Calculated properties

With r²SCAN+rVV10, we obtain for BuOH adsorbed on Co(0001), with a full layer of H in fcc hollows (molecularly adsorbed at 1.19 per nm²) a net Bader charge of the adsorbate of -0.02 e, an adsorption-induced work function change of -0.23 eV and an absolute value of the Hirshfeld magnetic moment on the adsorbate of 0.00 Bohr magnetons.

Calculations on HfCl4 adsorbed on bare C54-TiSi2(001) (coverage 0.64 per nm², intact) with r²SCAN+rVV10 (remark: partly dissociated, with a bond stretched by over 18%; the thin slab distorts; the surface is metastable, as it has a lower form) yield a net Bader charge of the adsorbate of -0.85 e and an adsorption-induced work function change of 0.71 eV.

Calculations on Rh(211) with adsorbed CH3CH2CH2 with rev-vdW-DF2 yield a net Bader charge of the adsorbate of -0.14 e, an adsorption-induced work function shift Δφ for a surface area of 1.07 nm² per adsorbate of -0.38 eV and a highest harmonic wavenumber of the adsorbate of 3000 cm-1.

With rev-vdW-DF2, we obtain for CH2NH2 adsorbed on W(110) a net Bader charge of the adsorbate of -0.42 e, an adsorption-induced work function shift Δφ for a surface area of 1.14 nm² per adsorbate of -0.79 eV and a highest harmonic wavenumber of the adsorbate of 3395 cm-1.

With rev-vdW-DF2, we obtain for the NCHCHN adsorbate on the Al/Ni-terminated NiAl(110) facet a net Bader charge of the adsorbate of -2.49 e, an adsorption-induced work function shift Δφ for a surface area of 0.94 nm² per adsorbate of -0.46 eV and a highest harmonic wavenumber of the adsorbate of 3053 cm-1.

With rev-vdW-DF2, we obtain for the Mo(NH2)(HF)F2 adsorbate on the mixed molybdenum/nitrogen termination of beta-Mo2N(001) (remark: some starts fell apart, so it may be short-lived) a net Bader charge of the adsorbate of -0.89 e, an adsorption-induced work function shift Δφ for a surface area of 1.08 nm² per adsorbate of -0.16 eV and a highest harmonic wavenumber of the adsorbate of 3446 cm-1.

With rev-vdW-DF2, we obtain for Ir(CH3C(O)CHC(CH2)O) adsorbed on Si-terminated IrSi(011) (axes b < a < c) a net Bader charge of the adsorbate of -1.46 e, an adsorption-induced work function shift Δφ for a surface area of 1.57 nm² per adsorbate of -0.64 eV and a highest harmonic wavenumber of the adsorbate of 3062 cm-1.

Calculations on PH3(ads) on TiN(111) with oxygen termination (1 ML, next nitrogen sites) and an H:O ratio of 1:3 in the terminating layer, H being bound to O (molecularly adsorbed at 1.08 per nm²) with r²SCAN+rVV10 (remark: an idealized termination) yield a net Bader charge of the adsorbate of 0.05 e and an adsorption-induced work function change of -0.17 eV.

Calculations on HNEt2 adsorbed on amorphous Al2O3 with 7.2 OH per nm² (molecularly adsorbed at 0.90 per nm²) with r²SCAN+rVV10 (remark: one small patch, and a learned potential made the glass; the surface is metastable, as it has a lower form) yield a net Bader charge of the adsorbate of 0.02 e and a vacuum level shift ΔE_vac due to adsorption of -0.76 eV.

With r²SCAN+rVV10, we obtain for GeCl4 on amorphous HfO2 with 6.7 OH/nm² (molecularly adsorbed at 0.84 per nm²) (remark: one small patch, and a learned potential made the glass; at best metastable, as a reacted form is lower in r2SCAN+rVV10) a net Bader charge of the adsorbate of -0.20 e and a vacuum level shift ΔE_vac due to adsorption of 1.32 eV.

With r²SCAN+rVV10, we obtain for AlEt3 adsorbed on a free monolayer of h-BN (molecularly adsorbed at 0.74 per nm²) a net Bader charge of the adsorbate of -0.02 e and a vacuum level shift ΔE_vac due to adsorption of 0.17 eV.

With r²SCAN+rVV10, we obtain for SiH2(NHtBu)2 adsorbed on amorphous Si3N4 with 4.3 NH2 and 4.3 NH per nm² (molecularly adsorbed at 0.43 per nm²) (remark: one small patch, and a learned potential made the glass; the surface is metastable, as it has a lower form) a net Bader charge of the adsorbate of -0.02 e and a vacuum level shift ΔE_vac due to adsorption of 0.11 eV.

With r²SCAN+rVV10, we obtain for CF3 on an unpassivated Ge(100) wafer surface, p(2×2) with buckled dimers (molecularly adsorbed at 0.78 per nm²) a net Bader charge of the adsorbate of -0.48 e, a vacuum level shift ΔE_vac due to adsorption of 0.32 eV and an absolute value of the Hirshfeld magnetic moment on the adsorbate of 0.00 Bohr magnetons.

With rev-vdW-DF2, we obtain for Co(cyclo[CCHCHCHCH]) adsorbed on Co/Si-terminated CoSi(100) precovered with 15.4 Si per nm² (cell cross-section 1.17 nm^2) (remark: the surface itself rearranges) a net Bader charge of the adsorbate of -0.92 e, a work function change upon adsorption, ΔΦ of -0.56 eV and a highest harmonic wavenumber of the adsorbate of 3147 cm-1.

Calculations on CHNH2 on the Al-terminated (001) surface of θ-phase CuAl2 with rev-vdW-DF2 yield a net Bader charge of the adsorbate of -1.50 e, an adsorption-induced work function shift Δφ for a surface area of 1.46 nm² per adsorbate of -0.43 eV and a highest harmonic wavenumber of the adsorbate of 3346 cm-1.

Calculations on Zr(NMe2)4 adsorbed on bare Si0.5Ge0.5(100), with buckled dimers (p(2×2)) (molecularly adsorbed at 0.82 per nm²) with r²SCAN+rVV10 (remark: one random arrangement of the alloy) yield a net Bader charge of the adsorbate of -0.37 e and a vacuum level shift ΔE_vac due to adsorption of -1.35 eV.

With rev-vdW-DF2, we obtain for Mo(CH2CHCH2)Cp(CO)2 adsorbed on Mo(110) precovered with 1.1 (Cp) per nm² (1.75 nm² cell) (remark: it may split as it lands) a net Bader charge of the adsorbate of -2.86 e, a work function change upon adsorption, ΔΦ of -0.48 eV and a highest harmonic wavenumber of the adsorbate of 3161 cm-1.

Calculations on HF adsorbed on 4H-SiC(0001), with one H on each top Si atom (coverage 1.02 per nm², intact) with r²SCAN+rVV10 yield a net Bader charge of the adsorbate of -0.03 e and a vacuum level shift ΔE_vac due to adsorption of 0.55 eV.

Calculations on AlMe3 adsorbed on bare bixbyite Y2O3(111) (molecularly adsorbed at 0.52 per nm²) with r²SCAN+rVV10 yield a net Bader charge of the adsorbate of 0.01 e and a vacuum level shift ΔE_vac due to adsorption of 0.26 eV.

With r²SCAN+rVV10, we obtain for MeOH adsorbed on chlorinated rutile TiO2(110), with 2.6 terminal Cl and 2.6 bridging Cl per nm² (molecularly adsorbed at 0.87 per nm²) a net Bader charge of the adsorbate of 0.07 e and a vacuum level shift ΔE_vac due to adsorption of -0.48 eV.

With rev-vdW-DF2, we obtain for SiH2SiH2(ads) on HfSi(210) (Si-term., b < c < a) a net Bader charge of the adsorbate of -0.74 e, an adsorption-induced work function shift Δφ for a surface area of 1.07 nm² per adsorbate of -0.17 eV and a highest harmonic wavenumber of the adsorbate of 2126 cm-1.

With rev-vdW-DF2, we obtain for Ru(10-15) with adsorbed CH2CH a net Bader charge of the adsorbate of -0.65 e, an adsorption-induced work function shift Δφ for a surface area of 1.35 nm² per adsorbate of -0.20 eV and a highest harmonic wavenumber of the adsorbate of 2907 cm-1.

Calculations on Sn(NMe2)4 adsorbed on Si(100)-(2×1), with one OH and one H on each dimer, and every OH on the same side of the row (coverage 0.85 per nm², intact) with r²SCAN+rVV10 (remark: at best metastable, as a reacted form is lower in r2SCAN+rVV10) yield a net Bader charge of the adsorbate of 0.14 e and a vacuum level shift ΔE_vac due to adsorption of -0.77 eV.

With rev-vdW-DF2, we obtain for adsorbed RuO4 on Al-terminated RuAl(100) carrying 22.3 pre-adsorbed Ru per nm² (cell cross-section 1.07 nm^2) (remark: the program warned about an electronic state; it may split as it lands; the layer is metastable) a net Bader charge of the adsorbate of -1.86 e, a work function change upon adsorption, ΔΦ of 0.47 eV and a highest harmonic wavenumber of the adsorbate of 667 cm-1.

With r²SCAN+rVV10, we obtain for H2O adsorbed on bare GaP(110) (coverage 0.80 per nm², intact) a net Bader charge of the adsorbate of 0.00 e and a vacuum level shift ΔE_vac due to adsorption of -0.14 eV.

Calculations on COH surface species on a TaSi2(10-12) slab with silicon termination with rev-vdW-DF2 yield a net Bader charge of the adsorbate of -1.28 e, an adsorption-induced work function shift Δφ for a surface area of 1.53 nm² per adsorbate of -0.09 eV and a highest harmonic wavenumber of the adsorbate of 3578 cm-1.

With r²SCAN+rVV10, we obtain for SiMe4 adsorbed on bare amorphous InGaZnO4 (molecularly adsorbed at 0.86 per nm²) (remark: one small patch, and a learned potential made the glass) a net Bader charge of the adsorbate of 0.09 e and a vacuum level shift ΔE_vac due to adsorption of -0.81 eV.

With rev-vdW-DF2, we obtain for IrF6* on Si-precovered Ir(111), 7.8 Si nm⁻² (cell cross-section 1.03 nm^2) (remark: the surface itself rearranges; an adsorbed state may be short-lived; it may split as it lands) a net Bader charge of the adsorbate of -2.49 e, a work function change upon adsorption, ΔΦ of 1.44 eV and a highest harmonic wavenumber of the adsorbate of 641 cm-1.

Calculations on CH3N(CH3)CH2CNCH3 adsorbed on Si-terminated CoSi2(111) with rev-vdW-DF2 yield a net Bader charge of the adsorbate of -1.34 e, an adsorption-induced work function shift Δφ for a surface area of 1.12 nm² per adsorbate of -1.44 eV and a highest harmonic wavenumber of the adsorbate of 3057 cm-1.

Calculations on Al(N(CH3)3) adsorbed on Cu(111) with rev-vdW-DF2 yield a net Bader charge of the adsorbate of 1.31 e, an adsorption-induced work function shift Δφ for a surface area of 0.9 nm² per adsorbate of -2.42 eV and a highest harmonic wavenumber of the adsorbate of 3037 cm-1.

Calculations on H2O on non-crystalline SiO2 with 2.1 O–SiMe3 and 2.1 OH per nm² (molecularly adsorbed at 0.69 per nm²) with r²SCAN+rVV10 (remark: distant slab atoms move, so it may depend on the cell's size; one small patch, and a learned potential made the glass; the surface is metastable, as it has a lower form) yield a net Bader charge of the adsorbate of 0.02 e and a vacuum level shift ΔE_vac due to adsorption of -0.08 eV.

Calculations on CH3CH2C adsorbed on Si-terminated ZrSi2(021) (axes c < a < b) with rev-vdW-DF2 yield a net Bader charge of the adsorbate of -1.70 e, an adsorption-induced work function shift Δφ for a surface area of 0.92 nm² per adsorbate of -0.45 eV and a highest harmonic wavenumber of the adsorbate of 3002 cm-1.